DFT results

formula & space group & case & functional & remark & result \\
\hline
ferroelectric LiTaO3 & R3c & Ti on Li's site & r2SCAN with HSE06 band edges & - & spectral width of the emission at T = 300 K (h⁺ capture, initial q = +2) 0.71 eV \\
tetragonal rutile tin dioxide & - & Cr dopant on a Sn site & HSE06 & further charges may be stable & spectral width of the emission at T = 300 K (h⁺ capture, initial q = -1) 0.62 eV \\
Al2AsP & P-4m2 & As on Al's site & r2SCAN with HSE06 band edges & - & spectral width of the emission at T = 300 K (h⁺ capture, initial q = 0) 0.23 eV \\
ordered In0.25Ga1.75O3 & P-1 & vacancy on the Ga sublattice, 2i site at (0.16, 0.67, 0.05) & r2SCAN with HSE06 band edges & - & spectral width of the emission at T = 300 K (h⁺ capture, initial q = -1) 0.58 eV \\
HgPbP14 & Pnma & S on P's site, site 8d at 0.14 0.05 0.14 & r2SCAN with HSE06 band edges & further charges may be stable & spectral width of the emission at T = 300 K (h⁺ capture, initial q = -1) 0.37 eV \\
Ge(SeO3)2 & P21/c & N dopant on an O site, at (0.28, 0.16, 0.98) on a 4e lattice site & r2SCAN with HSE06 band edges & - & full width at half maximum of the emission band at 300 K for electron capture at charge 0 0.68 eV \\
Li3SbO4 (lithium orthoantimonate) & P2/c & F dopant on an O site, Wyckoff site 4g, x = 0.26, y = 0.14, z = 0.02 & r2SCAN with HSE06 band edges & - & spectral width of the emission at T = 300 K (h⁺ capture, initial q = -1) 0.76 eV \\
pre-perovskite PbTiO3 & I4/m & Pb on Ti's site & r2SCAN with HSE06 band edges & further charges may be stable & spectral width of the emission at T = 300 K (h⁺ capture, initial q = -2) 0.57 eV \\